Computed values

Compound & Symmetry & Case & Theory & Remark & Result & lab value \\
\hline
Ru(0001) surface alloy with 25 at.% Pd in the outermost layer & - & - & GGA-PBEsol & the added element's arrangement is assumed & electron work function 5.14 eV & - \\
Mo3Al(100) surface & Pm-3n & outer planes as cut: Mo/AlMo2/Mo/AlMo2 at depths of 0.0/1.2/2.5/3.7 Å & r2SCAN+rVV10//rev-vdW-DF2 & not checked against measurements & electron work function 4.20 eV & - \\
ZrAl3(110) surface & I4/mmm & outer planes as cut: Al2Zr2/Al4/Al2Zr2/Al4 at depths of 0.0/1.4/2.8/4.3 Å, axes: 4.0 × 4.0 × 17.3 Å & rev-vdW-DF2 & not checked against measurements & electron work function 4.08 eV & ZrAl3 (phase not stated): work function 3.31 eV (1400 K, approximate) \\
Ni2Si & Pnma & (102) surface, outer planes as cut: Si/Si/Si/Si at depths of 0.0/0.1/0.2/0.3 Å, axes: 5.0 × 3.7 × 7.0 Å & r2SCAN+rVV10//rev-vdW-DF2 & not checked against measurements & electron work function 4.86 eV & Ni2Si (Pnma): work function 4.94 eV \\
Ir(354) surface & Fm-3m & off-cut from (111), not reconstructed & GGA-PBEsol & not checked against measurements & electron work function 5.37 eV & Ir (phase not stated): work function 5.4 eV (zero-temperature intercept of linear fit in T) \\
Co & P63/mmc & cleavage through a sheet of Mg on Co sites in the (0001) plane, 4.78 Mg per nm² or 1 per 4 primitive cells of the plane, neutral cell, cut between atomic planes 1.98 Å apart, with Mg on the relaxed surface after cleaving & GGA-PBEsol & - & electron work function (of the face with Mg) 3.90 eV & - \\
NiSi(102) surface & Pnma & outer planes as cut: Ni/Si/Ni/Si2 at depths of 0.0/0.5/0.6/0.9 Å, axes: 5.2 × 3.4 × 5.6 Å & rev-vdW-DF2 & not checked against measurements & electron work function 4.81 eV & NiSi (Pnma): work function 4.82 eV \\
Cu(100) surface alloy with 25 at.% Ge in the outermost layer & - & - & r2SCAN+rVV10 & the added element's arrangement is assumed & electron work function 4.62 eV & - \\